Computed values

Within DFT-r2SCAN, AuZn3 in P63/mmc is found to have a first-neighbor distance r(Zn–Zn) of 2.73 Å and an Au–Zn nearest-neighbor distance of 2.74 Å.